DFT results

Task: estimate the r²SCAN+rVV10 result for Al2RhBr8 (C2/m).
Answer: Al 3p orbital occupancy per atom 1.6, Rh 4d orbital occupancy per atom 8.0, Rh 4d-band center vs. VBM (occupied states) -1.66 eV, Br 4p orbital occupancy per atom 5.3 and Br 4p-band center vs. VBM (occupied states) -2.92 eV

Q: What does r²SCAN give for Ti2AuSn (P4/mmm)?
A: The Ti 3d orbital occupancy per atom is 2.9, the centroid of the occupied Ti 3d PDOS (E_F = 0) is -1.88 eV, the Au 5d orbital occupancy per atom is 9.5, the centroid of the occupied Au 5d PDOS (E_F = 0) is -5.45 eV, the Sn 5s orbital occupancy per atom is 1.4 and the centroid of the occupied Sn 5s PDOS (E_F = 0) is -8.46 eV.

Q: What does r²SCAN give for Ba3LaAu2Ga6 (P6/mmm)?
A: The Ba 5p orbital occupancy per atom is 6.0, the centroid of the occupied Ba 5p PDOS (E_F = 0) is -13.62 eV, the La 5d orbital occupancy per atom is 1.9, the centroid of the occupied La 5d PDOS (E_F = 0) is -1.60 eV, the La 4f orbital occupancy per atom is 0.1 and the centroid of the occupied La 4f PDOS (E_F = 0) is -1.28 eV.

Q: What does r²SCAN+U give for CsCeP4O12 (P21)?
A: The P 3p orbital occupancy per atom is 1.0, the P 3p-band center vs. VBM (occupied states) is -7.62 eV, the O 2p orbital occupancy per atom is 4.8 and the O 2p-band center vs. VBM (occupied states) is -5.37 eV.

Task: estimate the r²SCAN+rVV10 result for W2MoTe2Se4 (P3m1).
Answer: W 5d orbital occupancy per atom 5.1, W 5d-band center vs. VBM (occupied states) -2.92 eV, Mo 4d orbital occupancy per atom 5.2, Mo 4d-band center vs. VBM (occupied states) -3.33 eV, Te 5s orbital occupancy per atom 1.8 and Te 5s-band center vs. VBM (occupied states) -11.37 eV

Q: What does r²SCAN+rVV10 give for C10H14Cl2CoN2O2 (P-1)?
A: The C 2p orbital occupancy per atom is 2.9, the C 2p-band center vs. VBM (occupied states) is -5.68 eV, the O 2p orbital occupancy per atom is 5.0, the O 2p-band center vs. VBM (occupied states) is -5.78 eV, the Cl 3p orbital occupancy per atom is 5.7 and the Cl 3p-band center vs. VBM (occupied states) is -2.30 eV.

Task: estimate the r²SCAN result for Fe3Ge4 (C2/m).
Answer: Fe 3d orbital occupancy per atom 6.8, centroid of the occupied Fe 3d PDOS (E_F = 0) -2.68 eV, Ge 4s orbital occupancy per atom 1.5, centroid of the occupied Ge 4s PDOS (E_F = 0) -8.70 eV, Ge 4p orbital occupancy per atom 2.8 and centroid of the occupied Ge 4p PDOS (E_F = 0) -3.65 eV

Task: estimate the r²SCAN result for CaYAgS3 (Cmcm).
Answer: Ag 4d orbital occupancy per atom 9.7, Ag 4d-band center vs. VBM (occupied states) -4.06 eV, Y 4d orbital occupancy per atom 1.9, S 3p orbital occupancy per atom 5.0 and S 3p-band center vs. VBM (occupied states) -2.42 eV

Q: What does r²SCAN+rVV10 give for barium titanium selenide (BaTiSe3) (C2221)?
A: The Ba 5p orbital occupancy per atom is 6.0, the centroid of the occupied Ba 5p PDOS (E_F = 0) is -13.40 eV, the Ti 3d orbital occupancy per atom is 2.7, the centroid of the occupied Ti 3d PDOS (E_F = 0) is -2.78 eV, the Se 4p orbital occupancy per atom is 4.8 and the centroid of the occupied Se 4p PDOS (E_F = 0) is -2.66 eV.

Q: What does r²SCAN give for PtCu5Au2 (I4/mmm)?
A: The Pt 5d orbital occupancy per atom is 9.3, the centroid of the occupied Pt 5d PDOS (E_F = 0) is -3.25 eV, the Cu 3d orbital occupancy per atom is 9.8, the centroid of the occupied Cu 3d PDOS (E_F = 0) is -2.61 eV, the Au 5d orbital occupancy per atom is 9.7 and the centroid of the occupied Au 5d PDOS (E_F = 0) is -5.00 eV.

Task: estimate the r²SCAN result for TaPd5Au2 (I4/mmm).
Answer: Ta 5d orbital occupancy per atom 3.6, centroid of the occupied Ta 5d PDOS (E_F = 0) -3.56 eV, Pd 4d orbital occupancy per atom 9.3, centroid of the occupied Pd 4d PDOS (E_F = 0) -3.22 eV, Au 5d orbital occupancy per atom 9.7 and centroid of the occupied Au 5d PDOS (E_F = 0) -4.21 eV

Q: What does r²SCAN+rVV10 give for SeAtBr (P1)?
A: The Se 4p orbital occupancy per atom is 3.9, the Se 4p-band center vs. VBM (occupied states) is -3.64 eV, the At 6p orbital occupancy per atom is 4.8, the At 6p-band center vs. VBM (occupied states) is -1.93 eV, the Br 4p orbital occupancy per atom is 5.3 and the Br 4p-band center vs. VBM (occupied states) is -2.64 eV.

Q: What does r²SCAN give for TiPd3 (P63/mmc)?
A: The Ti 3d orbital occupancy per atom is 2.7, the centroid of the occupied Ti 3d PDOS (E_F = 0) is -2.68 eV, the Pd 4d orbital occupancy per atom is 9.3 and the centroid of the occupied Pd 4d PDOS (E_F = 0) is -3.52 eV.

Task: estimate the r²SCAN result for Ac3PN5 (I4/mcm).
Answer: Ac 6d orbital occupancy per atom 1.3, centroid of the occupied Ac 6d PDOS (E_F = 0) -2.57 eV, Ac 5f orbital occupancy per atom 0.4, centroid of the occupied Ac 5f PDOS (E_F = 0) -2.09 eV, P 3p orbital occupancy per atom 1.1 and centroid of the occupied P 3p PDOS (E_F = 0) -4.73 eV

Task: estimate the r²SCAN result for Pt5SiBi (P4/mmm).
Answer: Pt 5d orbital occupancy per atom 9.0, centroid of the occupied Pt 5d PDOS (E_F = 0) -3.53 eV, Si 3p orbital occupancy per atom 2.8, centroid of the occupied Si 3p PDOS (E_F = 0) -5.47 eV, Bi 6s orbital occupancy per atom 1.8 and centroid of the occupied Bi 6s PDOS (E_F = 0) -11.35 eV

Task: estimate the r²SCAN result for Ti4GaSiN2 (P-6m2).
Answer: Ti 3d orbital occupancy per atom 2.8, centroid of the occupied Ti 3d PDOS (E_F = 0) -2.81 eV, Ga 4s orbital occupancy per atom 1.2, centroid of the occupied Ga 4s PDOS (E_F = 0) -6.34 eV, Ga 4p orbital occupancy per atom 2.3 and centroid of the occupied Ga 4p PDOS (E_F = 0) -3.01 eV